crystal  system  method  remark  CBM depth below vacuum [eV]
SnSSe  freestanding sheet  DFT-PBE  doubtful  5.45
BiSbS$_3$  freestanding sheet  DFT (LDA)  doubtful  5.42
BiSbTe3  sheet  DFT-PBE  -  4.45
GeSb$_2$Se$_4$  freestanding sheet  DFT (r2SCAN)  doubtful  4.67
Pt$_3$SeS$_5$  freestanding sheet  HSE06@PBE  doubtful  4.42
SnPtTe$_4$  freestanding sheet, +2.4% biaxial strain in its plane  RPBE  -  4.80
MoSeTe  freestanding sheet  DFT-PBEsol  doubtful  4.82
Sb$_2$Te$_3$ (diantimony tritelluride)  freestanding sheet, -0.8% uniaxial strain along a shortest lattice vector  DFT-PBE  -  4.31
PbO (plumbous oxide)  freestanding sheet  PBE0  -  1.39
ordered ZrS$_{0.25}$Se$_{1.75}$  freestanding sheet  DFT-PBE  -  5.15
ordered Sn$_{0.5}$Ge$_{0.5}$SSe  freestanding sheet, +2% uniaxial strain along a shortest lattice vector  WC  -  5.70
BiTeCl (bismuth tellurium chloride)  freestanding sheet  HSE06+D3(BJ)  doubtful  3.85
WMoS2Se2  sheet  DFT-PBEsol  -  4.03
GeTaVS$_6$  freestanding sheet, on the lattice of SnTaVS6  DFT-PBEsol  -  5.42
CaZnCl$_4$  freestanding sheet, +3% biaxial strain in its plane  revPBE+D3  -  3.82
ordered PbS$_{0.5}$Se$_{0.5}$  freestanding sheet, +4% uniaxial strain along a shortest lattice vector  DFT (LDA)  doubtful  3.78